Calculated properties

formula; space group; system; method; remark; result
interstitial H near the interface of HfO2/SiO2 on Si(001); -; 1.6 Å into the amorphous SiO2 from interface 1, the upper (001) face of Si against SiO2, bonded to 1 Si at charge +1, bonded to 1 Si at charge -1; HISS; "one site in one model; shallow levels aren't counted; probably a metastable form"; "ground-state charge state in the p-type limit (E_F at the Si VBM) 1 e; charge state of lowest formation energy at the Si conduction band minimum -1 e"
interstitial O near the interface of amorphous HfO2 on amorphous SiO2; -; 1.8 Å into the amorphous HfO2 from interface 2, bonded to 4 Hf at charge +2, bonded to 2 Hf + 1 Si at charge -2; hybrid DFT (HSE06); "one site in one model; a metastable level; includes a wider rearrangement of the stack; the defect moves or rebonds away from this site; not converged with the cell's size; its depth differs with its charge; this method missed its lab check; includes rebonding"; "ε_vert(-1→-2) − E_VBM(a-HfO2) 3.50 eV; relaxation energy after the vertical transition from charge -1 to -2 2.42 eV; mass-weighted structural difference between the equilibrium geometries in charge states -1 and -2 29.6 amu^½ Å"
P21/c HfO2 with 6.25% of the cations replaced by Ce; -; stress-free, one quasi-random Hf30Ce2O64 cell; r2SCAN+rVV10; not checked against measurements; orientationally averaged ε_∞ 4.71
amorphous InGaZnO4; -; "O atom (bonded to 1 In and 2 Ga; 2.76 Å from the defect) at interstitial H (charge -1; as H on metal; nearest metals Zn at 1.7 Å, In at 1.8 Å, Ga at 2.9 Å, Zn at 3.0 Å and In at 3.2 Å)"; LAK on r2SCAN geometries; "such values missed their lab check; a learned potential made the glass; usually not the lowest form at this charge; includes a lasting rearrangement of the glass"; nuclear quadrupole coupling constant C_Q of ¹⁷O 3.66 MHz
Si; Fd-3m; in compression along [110], other stresses relaxed; DFT (PBEsol); -; "compressive true stress σ_true at 12% compressive strain 18.3 GPa; compressive true stress σ_true at 13% compressive strain 18.6 GPa; compressive true stress σ_true at 14% compressive strain 18.3 GPa; compressive true stress σ_true at 14.5% compressive strain 17.9 GPa; compressive true stress σ_true at 15% compressive strain 17.4 GPa; compressive true stress σ_true at 16% compressive strain 15.9 GPa"
bare Cu(111); -; "surface Cu atom (bonded to 9 Cu, and to Cl of the adsorbate; level with the adsorbate-free surface's top heavy atom) beside intact adsorbed BCl2, coverage 1.14 per nm²"; r2SCAN on r2SCAN+rVV10 geometries; -; "Cu Bader charge (ground state) 0.11 e; Bader charge on core-ionised Cu, counting the hole's positive charge 0.60 e"
Si–H oxidation reaction between Si(OH)3-H and H2O2 in water; -; 3 further explicit waters, etchant at 1 mol/L, multistep oxidation; r2SCAN-D4/SMD//B3LYP-D4; this method missed its lab check; "largest free energy barrier at 25 °C measured from the reactants or any preceding minimum 65.4 kJ/mol; base-10 logarithm of the per-bond Eyring rate in s⁻¹ at 25 °C and an etchant concentration of 1 mol L⁻¹ 1.3"
an O vacancy near the interface of amorphous HfO2 on amorphous In2O3; -; 2.0 Å into the amorphous HfO2 from interface 1, total charge 0, reaction: the O vacancy + H2 → 2 H on its cations; r2SCAN + harmonic transition-state theory; "one path at one site in one model; the H2 is bound to the site; a lower spin state wasn't relaxed; only H's modes are counted; no tunnelling; not checked against measurements"; "ratio of reverse rate constants for H and D, k_r(H)/k_r(D), at 125 °C 1.7; ratio of reverse rate constants for H and D, k_r(H)/k_r(D), at 400 °C 1.5"
amorphous In-Ga-Zn oxide (In:Ga:Zn = 3:1:2); -; "O atom (bonded to 3 In and 1 Ga; 2.80 Å from the defect) at an O vacancy holding one H (charge +1; as H on metal; the missing O was bonded to 2 In, 1 Ga and 1 Zn; nearest metals In at 2.0 Å, In at 2.2 Å, Ga at 2.3 Å, Zn at 2.9 Å and Ga at 3.3 Å)"; DFT (r2SCAN); "not checked against measurements; a learned potential made the glass; without the cell's charged background, about 0.2 eV higher per unit of positive charge; with the core hole its sign may differ"; "initial-state ΔBE(O 1s) vs. the O mean in the defect-free film 0.10 eV; O 1s binding energy shift in the initial-state approximation, relative to the same atom without the defect -0.09 eV"
formation of [SiH3]⁻ and rearranged [V(SiH3)2]⁺ from V(SiH3)3(g) by an electron-impact ion-pair process; -; -; CCSD(T)//ωB97X-D3(BJ); "not checked against measurements; some of this molecule's thresholds have a large triples correction"; thermochemical threshold at 0 K 6.32 eV
reaction MoH2Cp2* → MoH2(Cp)* + (Cp)* on Mo(110) precovered with 1.1 (Cp) per nm²; -; 1.75 nm² cell; harmonic transition-state theory on rev-vdW-DF2; "this method missed its lab check on clean surfaces' barriers; it may split as it lands; the barrier may be far too high, as the path may not begin at the reactant's lowest pose; may be too fast, as any rise to the separated fragments isn't counted"; "log10(k_1/s⁻¹), forward step, T = 200 °C 7.6; log10(k_1/s⁻¹), forward step, T = 300 °C 8.6; log10(k_1/s⁻¹), forward step, T = 400 °C 9.3"
amorphous HfO2 with 6.7 OH per nm²; -; etch step *Hf + *OH + HCl(g) + H2O(g) → *Hf-Cl + H2O(g) + H2O(g) (HCl turning OH into H2O, with H2O as the proton's relay), 1.19 nm² cell; r2SCAN+rVV10; one patch of a glass that a learned potential made; "zero-point-energy correction to the reactant co-adsorption energy before reaction 0.17 eV; reaction ZPE change, ΔZPE_rxn (separated products minus separated reactants) 0.05 eV"
gaseous BrCl; -; name: bromine monochloride; binary-encounter-Bethe (BEB) theory on Hartree-Fock orbitals with an ωB97M-V threshold; not checked against measurements; "total cross section for ionization by electron impact at 12 eV 0.295 Å²; total cross section for ionization by electron impact at 15 eV 1.12 Å²; total cross section for ionization by electron impact at 20 eV 2.99 Å²; total cross section for ionization by electron impact at 30 eV 5.27 Å²; total cross section for ionization by electron impact at 50 eV 6.95 Å²; total cross section for ionization by electron impact at 70 eV 7.16 Å²"
α-Ga2O3; -; Ti substituting for Ga (TiGa), with the pure elements as reservoirs; rev-vdW-DF2 with HSE06 band edges; not checked against measurements; "formation energy with the Fermi level at midgap -4.05 eV; equilibrium charge state for a mid-gap Fermi level 1 e"
pre-reactive complex for the oxidative addition reaction CoCl2 + HCl → CoHCl3 in the gas phase; -; quartet; PW6B95-D3(BJ)//ωB97X-D3(BJ); not checked against measurements; H_rel (298 K, separated reactants as zero) -33.4 kJ/mol
O3 on the (101) surface of α-cristobalite SiO2 carrying 4.9 Si–CH3 groups per nm²; -; coverage 0.61 per nm², reacted: CH3O3 (with CH3 from the surface, on Si); HSE06-D3//r2SCAN+rVV10; "not checked against measurements; other products may be lower"; reactive adsorption energy E_ads vs. gas-phase adsorbate (more negative = stronger binding) -2.91 eV
hydrogenated amorphous silicon carbonitride (SiCN:H) with 39% H (modelled as Si36N22C28H54); -; reaction Si-C + H2S → Si-SH + H-C of one molecule with one Si-C bond, at one 1.9 Å bond picked as typical, with the attacked Si bonded to 1 N and 3 C, and the leaving C to 1 H and 3 Si at angles of 104°, 110° and 121° to the bond; r2SCAN+rVV10; the glass is a bond-switching model; "ZPE correction to the energy of the reactant complex (relative to the isolated molecule and pristine glass) 0.12 eV; zero-point energy correction to the transition-state energy relative to the free gas and the empty glass 0.03 eV; ZPVE contribution to the reaction energy ΔE_r (w.r.t. the gas-phase reactant and guest-free glass) 0.14 eV"
bare Ru(0001); -; "reaction [C5H7O2]* + HfCp2Cl2 → Cl* + [C5H7O2]Hf(C5H5)2Cl* (HfCp2Cl2 = dichlorobis(cyclopentadienyl)hafnium) at a full inhibitor layer of acetylacetone (enol) (bound by Hacac → C5H7O2* + ½ H2; 2.5 per nm²), 1.57 nm² cell, gas at 10 Pa"; transition-state theory on r2SCAN+rVV10; "not checked against measurements; an unconfirmed saddle; the product can fall back, so it assumes a further step that takes 1 s; with estimated vibrations"; "common logarithm of the net per-site reaction rate in s⁻¹ at 150 °C, competition from other reactions ignored -2.2; common logarithm of the net per-site reaction rate in s⁻¹ at 250 °C, competition from other reactions ignored -2.3; common logarithm of the net per-site reaction rate in s⁻¹ at 350 °C, competition from other reactions ignored -3.6"
LaF3 (0001) surface; -; top La atom (originally bonded to 9 F) carrying 2 C2H5 (the surface has 2 F fewer), 1.33 nm² cell; r2SCAN+rVV10; a state may be metastable; "QTAIM charge of the La atom 2.30 e; total net charge on the ligands (Bader) -1.26 e; outward movement of the La atom 0.01 Å; shortest surface bond of the La atom 2.35 Å; remaining back-bond count of the La atom to the surface 7"
adsorbed SiF2 on W(110); -; -; detailed balance with unit sticking on r2SCAN+rVV10//rev-vdW-DF2; the same calculation in rev-vdW-DF2 missed its lab check on binding energies; "log10 of the thermal desorption rate constant k_des in s⁻¹ at 200 °C -14.8; log10 of the thermal desorption rate constant k_des in s⁻¹ at 300 °C -9.4; log10 of the thermal desorption rate constant k_des in s⁻¹ at 400 °C -5.5"
gaseous AlMe(iPr); -; name: isopropyl(methyl)aluminium; ωB97M-V//ωB97X-D3(BJ); not checked against measurements; "vertical IE 6.68 eV; electron affinity (vertical) 0.70 eV; adiabatic electron affinity (EA_a) 1.02 eV; VDE (anion) 1.22 eV"
amorphous Hf2Si2O5N2; -; reaction Si-N + H2O → Si-OH + H-N of one molecule with one Si-N bond, at one 1.69 Å bond picked as typical, with the attacked Si bonded to 3 O and 1 N, and the leaving N to 2 Si and 1 Hf at angles of 121° and 139° to the bond, in the product; r2SCAN+rVV10; "a learned potential made the glass; other bonds change too; the attacked bond doesn't fully break"; "partial charge of the attacked silicon from Bader analysis 3.22 e; Bader charge q(N) of the leaving atom -1.91 e; Bader charge of the molecule-derived O -1.42 e; partial charge (Bader) on the transferred H 0.45 e"
isolated H⁰–Kr⁰ atom pair; -; lowest electronic state found, spin-unrestricted; scalar-relativistic r2SCAN; -; "net number of unpaired spins at a separation of 0.25 Å 1; net number of unpaired spins at a separation of 0.3 Å 1; net number of unpaired spins at a separation of 0.35 Å 1; net number of unpaired spins at a separation of 0.4 Å 1; net number of unpaired spins at a separation of 0.45 Å 1; net number of unpaired spins at a separation of 0.5 Å 1"
substrate-free brookite-type TiO2 film ((001) orientation, 6 cation layers); -; indexed on a 9.2 × 5.4 × 5.1 Å cell, with 1 H2O taken up on each face per 50 Å² cell; r2SCAN+rVV10; "not checked against measurements; these methods wrongly put other TiO2 phases below rutile"; "formation energy from bulk rutile (P42/mnm) and free H2O molecules at 0 K 218.8 meV per cation; energy of the bulk counterpart above bulk rutile (P42/mnm) -15.8 meV per cation"
3R-MoS2; R3m; Nb on Mo's site; r2SCAN+rVV10; -; QTAIM charge of the Nb atom with the defect in the -1 charge state 1.68 e
ZrBr; R-3m; r2SCAN structure; DFT (PBEsol); "without dispersion, so weakly bound layers or chains may lie too far apart; its Fermi surface is small, so slight doping could change this greatly; it has a gap, or nearly one, in some functional, so may be no metal"; "ballistic-limit conductance per cross-sectional area, current crossing the (0001) plane 0.00351 ×10¹⁵ S/m²; ballistic-limit conductance per cross-sectional area, current crossing the (10-10) plane 0.0464 ×10¹⁵ S/m²; ballistic-limit conductance per cross-sectional area, current crossing the (11-20) plane 0.0465 ×10¹⁵ S/m²; ballistic-limit conductance per cross-sectional area, current crossing the (10-11) plane 0.0462 ×10¹⁵ S/m²"
gaseous TiCl2(NEtMe); -; name: dichloro(ethylmethylamido)titanium; ωB97M-V without VV10//ωB97X-D3(BJ); not checked against measurements; isotropic static electronic polarizability 16.7 Å3
solid Al(OtBu)3(C2H7N) (C2H7N has SMILES CNC); -; molecular crystal, space group P21/c, 4 formula units per primitive cell, hypothetical packing copied from the Ga analogue, an ordered model of a disordered crystal; r2SCAN-D4//rev-vdW-DF2; the same calculation in rev-vdW-DF2 missed its lab check on differences between like compounds; "E_sub (no ZPE or thermal corrections) 105.9 kJ/mol; ΔH_sub(298 K) estimated as ΔE_static − 2RT 101.0 kJ/mol; D4 dispersion correction to the static sublimation energy 66.1 kJ/mol"
the reaction C2H2* → CHC* + H* on Si-terminated C54-TiSi2(111); -; -; RPBE//rev-vdW-DF2; not checked against measurements; reaction energy relative to isolated adsorbed species, without coadsorbate interactions 0.86 eV
beta-Si3N4; -; vacant N site paired with O substituting for N (VN–ON), charge +1, spin 1/2, on the N site with 3 Si at a mean 1.73 Å and the N site with 3 Si at a mean 1.74 Å, about Cs symmetry, nucleus: N with 3 Si at 1.72 to 1.74 Å, 3.52 Å from the atom with the most spin, mean of 2 alike; hybrid DFT (HSE06); this charge is never the stable one; "¹⁴N Fermi contact hyperfine constant 9.86 MHz; ¹⁴N anisotropic hyperfine constant b (A∥ = a + 2b) 2.04 MHz; e²Qq/h (¹⁴N) -2.32 MHz; η_Q 0.16; Voronoi spin population of the atom 0.039 electrons; PAW-sphere s spin population of the atom 0.004 electrons"
an isolated pair of neutral Pd and In atoms; -; lowest electronic state found, head-on collision, by centre-of-mass energy; scalar-relativistic r2SCAN; not checked against measurements; "distance of closest approach at 1 eV 1.923 Å; distance of closest approach at 3 eV 1.844 Å; distance of closest approach at 10 eV 1.682 Å; distance of closest approach at 30 eV 1.478 Å; distance of closest approach at 100 eV 1.214 Å; distance of closest approach at 300 eV 0.957 Å"
adsorbed C2H4 on a hydroxylated rutile SnO2(110) slab with 4.7 terminal OH and 4.7 bridging OH per square nanometre; -; coverage 0.78 per nm², intact; RPBE-D3//r2SCAN+rVV10; "not checked against measurements; depends on the slab's thickness"; E_ads (negative for stable adsorption) -0.28 eV